Computed values

Crystal	Space group	System	Functional	Result
orthorhombic GaAl4Sb5	Imm2	-	Boltzmann equation in r2SCAN+rVV10	relative coherence contribution to the lattice thermal conductivity at 300 K (BTE, r2SCAN) 0.00 %; lattice thermal conductivity anisotropy ratio κ_max/κ_min at 300 K (BTE, r2SCAN) 1.28; lowest directional κ_L at 300 K (r2SCAN, phonon BTE) 32.62 W/mK; mean ratio of phonon line width to phonon frequency at 300 K (DFT-BTE, r2SCAN) 0.30 %; direction-averaged lattice contribution to the thermal conductivity at 300 K from Boltzmann transport theory at the r2SCAN level 37.02 W/mK
tetragonal Mg2HgCdSe4	I-42m	temperature: 300, mass of: Hg, mass: 63.5	Boltzmann equation in r2SCAN+rVV10, with Hg's mass set to 63.5	wave-like tunneling fraction of the lattice thermal conductivity at 300 K from the Boltzmann transport equation in r2SCAN with the mass of one element altered 4.03 %; r2SCAN BTE 4ph share of heat-carrying phonon scattering at T = 300 K with mass substitution on one element 32.4 %; phonon MFP at 50% κ_L accumulation at 300 K from the r2SCAN BTE with the atomic mass of one element modified 27.3 nm; lattice thermal conductivity along the a axis at 300 K from the Boltzmann transport equation in r2SCAN with the atomic mass of one element changed 3.51 W/mK; κ_L along b at 300 K (r2SCAN, phonon BTE, modified mass for one element) 3.51 W/mK; phonon thermal conductivity in the c direction at 300 K from the BTE with r2SCAN force constants and one element assigned a different mass 2.53 W/mK
cubic Zr2TcRu	Fm-3m	-	r2SCAN	bulk modulus 190 GPa
hexagonal SrGa(BO3)F2	P-62c	-	an optimally tuned hybrid with spin-orbit coupling	computed bandgap energy 8.97 eV